## AgAt (space group F-43m), (110) surface, 9.4 Å film
PBEsol results
electron affinity (EA): 4.0 eV

## ScNb2B4 (scandium niobium boride) (space group Immm)
HSE06 results
calculated band gap: 0.0 eV

## Fe2GaSi (iron gallium silicide) (space group P4/mmm), Al_Fe, substituted fraction x = 1/16
BEEF-vdW results
DOS near EF (about ±0.4 eV): 0.733 states/eV per atom
largest single-site spin moment (m_max): 0.002 μB

## Hf2WTiO8 (hafnium tungsten titanium oxide) (space group Imm2), (100) surface, thickness t = 10.0 Å
PBEsol results
workfunction: 4.5 eV